1. monoclinic hafnium(IV) oxide, vacancy-tungsten pair (VO–WHf), charge -2, spin 1, on the O site with 3 Hf at a mean 2.08 Å, about C1 symmetry, nucleus: W with 4 O at 2.06 to 2.18 Å and 2 Hf at 2.75 to 2.77 Å, part of the defect and with the most spin: PBEsol on HSE06 geometries (remark: transition-metal guests' couplings missed their lab check; the ground state is unsure; the orbital term is left out, and may be large; the isotropic part lacks core polarization) ¹⁸³W anisotropic HFCC (A∥ − A_iso)/2 12.7 MHz